compound, symmetry, system, method, remark, result
4H-SiC, P63mc, +1% uniaxial strain along [11-20], GFN1-xTB (tight binding), -, "energy relative to the unstrained cell 1.225 meV/atom; uniaxial stress, positive in tension 3.469 GPa"
Sr, Im-3m, -0.8% biaxial strain in the (001) plane, PET-MAD-S 1.6 (machine-learned potential), -, "energy relative to the unstrained cell 0.089 meV/atom; mean in-plane stress, positive in tension -0.020 GPa"
ordered Cd₀.₂Mg₀.₈O, I-4m2, -2.4% biaxial strain in the (001) plane, DFT (PBEsol), -, "energy relative to the unstrained cell 4.092 meV/atom; mean in-plane stress, positive in tension -2.192 GPa"
willemite-II Si₃N₄, I-43d, +1.5% uniaxial strain along [001], non-SCC DFTB (tight binding), -, "energy relative to the unstrained cell 1.918 meV/atom; uniaxial stress, positive in tension 4.383 GPa"
Pb2SnSSe2, Immm, -0.75% uniaxial strain along [100], PET-OMat-S (machine-learned potential), -, "energy relative to the unstrained cell 0.217 meV/atom; uniaxial stress, positive in tension -0.325 GPa"
wurtzite ZnTe, -, +3% biaxial strain in the (0001) plane, bond-order (force field), -, "energy relative to the unstrained cell 13.72 meV/atom; mean in-plane stress, positive in tension 2.483 GPa"
Nb1 O6 Sr2 Ti1, P4/mmm, +2% uniaxial strain along [001], PET-OMAD-S (machine-learned potential), -, "energy relative to the unstrained cell 4.333 meV/atom; uniaxial stress, positive in tension 5.489 GPa"
WMoN2, P3m1, +1.8% shear strain between [11-20] and [1-100], PET-MAD-S 1.6 (machine-learned potential), -, energy relative to the unstrained cell 1.307 meV/atom; shear stress 2.429 GPa
Co3 Cu3 Pt2, P-4m2, "+2.25% uniaxial strain along [001], other dimensions held", DFT (PBEsol), doubtful, energy relative to the unstrained cell 5.034 meV/atom
rhombohedral BaTiO3, R3m, -1.6% biaxial strain in the (0001) plane, PET-MAD-S 1.6 (machine-learned potential), -, "energy relative to the unstrained cell 6.617 meV/atom; mean in-plane stress, positive in tension -5.287 GPa"
Hg2 S6 Te1 Zn5, R3m, -1% biaxial strain in the (0001) plane, DFT-LDA, -, "energy relative to the unstrained cell 1.566 meV/atom; mean in-plane stress, positive in tension -1.177 GPa"
Sc2AlGaO6, R3, -1.2% biaxial strain in the (0001) plane, DFT (PBEsol), -, "energy relative to the unstrained cell 4.324 meV/atom; mean in-plane stress, positive in tension -5.379 GPa"
La1 Na1 O6 Ti2, P4/mmm, +1% biaxial strain in the (110) plane, DFT (PBE), -, "energy relative to the unstrained cell 2.264 meV/atom; mean in-plane stress, positive in tension 3.287 GPa"
CdGeS2, I4/mcm, +2.4% biaxial strain in the (001) plane, revTPSS, doubtful: it includes the strain energy of another functional's geometry, energy relative to the unstrained cell -0.274 meV/atom
ScGa2AlO6, R3, +4.5% shear strain between [0001] and [11-20], DFT (PBE), -, energy relative to the unstrained cell 5.277 meV/atom; shear stress 3.615 GPa
Al1 O3 Sc1, R3c, "+1.6% biaxial strain in the (0001) plane, other dimensions held", rigid-ion Morse (force field), -, "energy relative to the unstrained cell 8.802 meV/atom; mean in-plane stress, positive in tension 8.445 GPa"
Ge1 Sb2 Te4, R-3m, "+2.4% biaxial strain in the (0001) plane, other dimensions held", PET-OMat-S (machine-learned potential), -, "energy relative to the unstrained cell 10.23 meV/atom; mean in-plane stress, positive in tension 2.152 GPa"
GeSi3O8, Cmmm, +0.8% biaxial strain in the (001) plane, rigid-ion Morse (force field), -, "energy relative to the unstrained cell 1.444 meV/atom; mean in-plane stress, positive in tension 3.260 GPa"
ordered Sn₀.₅Ge₀.₅S₂, -, "freestanding sheet, +2% uniaxial strain in its plane, at right angles to a shortest lattice vector", PET-MAD-S 1.6+D3(BJ) (machine-learned potential), -, "energy relative to the unstrained cell 3.190 meV/atom; uniaxial stress, positive in tension 1.389 N/m"
GaAl2As2P, Cm, +1.2% uniaxial strain along [100], DFT-LDA, doubtful: it includes the strain energy of another functional's geometry, energy relative to the unstrained cell 3.889 meV/atom
ordered Sc₀.₇₅Al₀.₂₅N, R-3m, -0.8% uniaxial strain along [0001], DFT (PBEsol), -, "energy relative to the unstrained cell 0.969 meV/atom; uniaxial stress, positive in tension -3.499 GPa"
CuPt-ordered InP₀.₅As₀.₅, -, +2% biaxial strain in the (0001) plane, PET-OMat-S (machine-learned potential), -, "energy relative to the unstrained cell 7.943 meV/atom; mean in-plane stress, positive in tension 2.178 GPa"
Bi2 Pt2 Sr1 Zr1, R3m, +1.5% biaxial strain in the (0001) plane, PET-MAD-S 1.6 (machine-learned potential), -, "energy relative to the unstrained cell 5.028 meV/atom; mean in-plane stress, positive in tension 2.053 GPa"
C2 Ge3 Si4 Sn1, Cm, "+2% uniaxial strain along [001], other dimensions held", SevenNet-l3i5 (machine-learned potential), -, "energy relative to the unstrained cell 3.521 meV/atom; uniaxial stress, positive in tension 3.152 GPa"